Within PET-OMAD-S (machine-learned potential), ScNbTe2 in P-3m1 is found to have a single-crystal elastic constant C44 of 104.4 GPa, a Voigt-Reuss-Hill Poisson ratio ν_VRH of 0.244, a polycrystalline longitudinal sound velocity of 4.808 km/s, a transverse elastic wave velocity in the polycrystal of 2.797 km/s and a ΘD (elastic) of 328.3 K.
Al5V in No. 167 was studied in PET-MAD-S 1.6 (machine-learned potential), where its single-crystal elastic constant C44 equals 85.21 GPa.
niobium was studied in WC, where its single-crystal elastic constant C44 equals 15.57 GPa, its Voigt-Reuss-Hill Poisson ratio ν_VRH equals 0.428, its polycrystalline longitudinal sound velocity equals 4.983 km/s, its transverse elastic wave velocity in the polycrystal equals 1.772 km/s and its ΘD (elastic) equals 230.7 K. As measured, it has a C44 of 28.7 GPa (bcc, 298 K), a Poisson's ratio of 0.38, a longitudinal speed of sound of 4.92 km/s (polycrystal, 293 K), a transverse speed of sound of 2092 m/s (293 K) and a Debye temperature of 276 K (calorimetric, limit T to 0 K).
Within PBEsol, Fe4Co3Pd in Im-3m (on the lattice of Fe4Co3Ni) is found to have a single-crystal elastic constant C44 of 162.2 GPa and a maximum local spin moment of 2.691 μ_B.
Within MACE-MPA-0 (machine-learned potential), Al2RhRu in No. 123 is found to have a single-crystal elastic constant C44 of 127.7 GPa, a Voigt-Reuss-Hill Poisson ratio ν_VRH of 0.230, a polycrystalline longitudinal sound velocity of 6.954 km/s, a transverse elastic wave velocity in the polycrystal of 4.116 km/s and a ΘD (elastic) of 569.7 K.
Within MACE-MPA-0 (machine-learned potential), SnSi5 in P3m1 is found to have a single-crystal elastic constant C44 of 30.84 GPa.
B2 AgMg (using the AgCd cell parameters) was studied in PBEsol, where its single-crystal elastic constant C44 equals 55.98 GPa. Measurements on unstrained AgMg (B2, Pm-3m) find a C44 of 48 GPa (single crystal, 298 K).
Nb2RuPt in P4/mmm was studied in MACE-MPA-0 (machine-learned potential), where its single-crystal elastic constant C44 equals 71.38 GPa, its Voigt-Reuss-Hill Poisson ratio ν_VRH equals 0.354, its polycrystalline longitudinal sound velocity equals 4.826 km/s, its transverse elastic wave velocity in the polycrystal equals 2.295 km/s and its ΘD (elastic) equals 301.6 K.
Within MACE-MPA-0+D3(BJ) (machine-learned potential), sulfur diiodide in No. 136 (using the SeI2 cell parameters) is found to have a single-crystal elastic constant C44 of 2.18 GPa and a Voigt-Reuss-Hill Poisson ratio ν_VRH of 0.242.
Ni2SeTe in P-3m1 was studied in PET-OMat-S (machine-learned potential), where its single-crystal elastic constant C44 equals 18.30 GPa.
CGe3 in No. 156 was studied in GFN1-xTB (tight binding), where its single-crystal elastic constant C44 equals 36.55 GPa.
ZnSiN2 in R3m was studied in PET-MAD-S 1.6+D3(BJ) (machine-learned potential), where its single-crystal elastic constant C44 equals 83.01 GPa.